Calculated properties

DFT (LDA) gives wurtzite ZnO with Sr on 33.3% of the cation sites (stress-free, one quasi-random Zn32Sr16O48 cell) (remark: the same calculation in r2SCAN+rVV10 missed its lab check) an ε_∞ perpendicular to c of 4.37 and a high-frequency relative permittivity ε_∞ along c of 4.37. hybrid DFT (HSE06) gives substitutional Li on the Ga site (Li(Ga)) in β-gallium(III) oxide (most favourable atomic arrangement for each defect charge) (remark: the supercell may bias an open shell's anisotropy; not checked against measurements) an E_f(strained) − E_f(unstrained) for q = -1 at E_F = E_VBM, hydrostatic ΔV/V_0 = -1.5% of 22 meV, an E_f(strained) − E_f(unstrained) for q = -1 at E_F = E_VBM, hydrostatic ΔV/V_0 = +1.5% of -32 meV, a formation energy at -2% (001) biaxial strain relative to the unstrained crystal, charge state -1, Fermi level at the valence band maximum of 15 meV, a formation energy at +2% (001) biaxial strain relative to the unstrained crystal, charge state -1, Fermi level at the valence band maximum of -159 meV, a change in defect formation energy at -1% strain under uniaxial stress along [100], charge state -1, Fermi level at the VBM of 7 meV and a change in defect formation energy at +1% strain under uniaxial stress along [100], charge state -1, Fermi level at the VBM of -10 meV. hybrid DFT (HSE06) gives a defect pair of substitutional Al on the Si site and substitutional N on the O site (Al(Si)–N(O)) in α-quartz silicon dioxide (space group P3₂21) (charge 0, spin 1, about C1 symmetry, nucleus: Si with 3 O at 1.59 Å and 1 N at 1.77 Å, 1.77 Å from the atom with the most spin) (remark: the isotropic part lacks core polarization) a Fermi-contact hyperfine coupling a for silicon-29 of 27.3 MHz and an A_dip(²⁹Si) (A∥ = A_iso + 2A_dip) of -0.86 MHz. RPBE//r2SCAN+rVV10 gives O-covered Al(100) at a coverage of 3.1 O atoms/nm², starting from the clean surface (1.27 nm² slab cell) (remark: a rebuilt layer, which a real surface needn't reach; r2SCAN+rVV10 missed its lab check on level shifts) a work function Φ of 4.08 eV and a work-function difference, modified minus unmodified surface of -0.16 eV.